In₄PSb₃ (Pmm2); PET-MAD-S 1.6 (machine-learned potential); enthalpy of formation: -0.24 eV per atom